According to SCAN, W3CoNi4 [P4/mmm, no. 123] has an average DOS within approximately ±0.2 eV of the Fermi level of 0.735 states/eV per atom, a spin polarization near the Fermi level of -20.31 % and a largest local spin magnetic moment μ_spin of 1.863 μ_B.

According to PET-MAD-S 1.6 (machine-learned potential), Ga2Al4Sb5As [Cm, no. 8] has a shear modulus (VRH average) of 29.52 GPa, a Hill-averaged Young's modulus of 74.60 GPa, a Poisson's ratio ν_H in the Hill approximation of 0.264, a Vickers hardness (empirical model) of 4.458 GPa, a longitudinal acoustic velocity (polycrystalline average) of 4.487 km s⁻¹ and a transverse acoustic velocity v_T in polycrystalline form of 2.542 km s⁻¹.

According to r2SCAN+D3(BJ), C4Cl6 [C2/m, no. 12] has a calculated VBM–CBM gap of 4.46 eV.

At the r2SCAN+rVV10 level, Pb2Se3 [R-3m, no. 166] shows a volumetric mass density of 7.897 g/cc, a mean distance to the closest neighbouring atom of 2.896 Å, an a-axis lattice constant of 4.165 Å, a unit cell dimension c of 27.35 Å and a ⟨d⟩ from the Pb site to its 6 NNs of 2.956 Å.

At the r2SCAN level, CsPbI3 [Cmcm, no. 63] (biaxially strained by +0.8% in the (001) plane) shows a longest Cs–X distance (X = first-shell neighbor) of 4.053 Å and an out-of-plane strain normal to (001) of -0.565 %.

According to PBEsol, WFeNi6 [P4/mmm] has a magnetization M of 0.57 Bohr magnetons per atom.

At the r2SCAN level, ZrMoNi2Ge4 [P4mm, no. 99] shows a calculated VBM–CBM gap of 0.00 eV.

According to HSE06+BSE, naphthalene (C10H8) (pressure: 0.5 GPa) has an E_b (lowest direct exciton) of 1.249 eV, an E_X (lowest bright state) of 3.191 eV and a 589 nm refractive index with excitonic contributions included of 1.997.

According to HSE06, antiperovskite Ti3AlN (uniaxially strained by +1.2% along [001]) has a calculated VBM–CBM gap of 0.00 eV.

At the r2SCAN level, In2Al6Sb5As3 [P3m1, no. 156] shows a median energy of optical transitions of 3.995 eV.

According to HSE06+D3(BJ), CH3SiNO [Pnma] (remark: doubtful: it includes the strain energy of another functional's geometry) has a formation energy from the elements of -0.32 eV atom⁻¹.

According to SCAN+rVV10, Sb3Ga3N5As [P3m1, no. 156] (pressure: 2 GPa) has an average DOS within approximately ±0.4 eV of the Fermi level of 0.215 states/eV per atom.